Task: estimate the r²SCAN molecular dynamics result for one impact of a neutral 5 eV F atom on clean Mo(110) (incident along the normal, on a line that passes 0.87 Å from Mo at the top and 0.84 Å from Mo 2.1 Å below the top, slab at 0 K) (remark: not checked against measurements; one trajectory, not a mean).
Answer: relaxed depth of the F that stays below the host's highest atom, negative above it -1.7 angstrom and number of unrestored bonds in the slab between the remaining atoms, after relaxing 0.00